With the study of adsorption in BEEF-vdW (on RPBE's structures), we obtain for the orthorhombic Dy3Ni3Ga8 (001) surface (space group Immm, #71) a σ_BEEF-vdW(ΔE_ads(H)) of 0.04 eV, a BEEF-vdW uncertainty in the adsorption energy of CO of 0.16 eV and a σ_BEEF-vdW(ΔE_ads(H) − ΔE_ads(CO)) of 0.15 eV.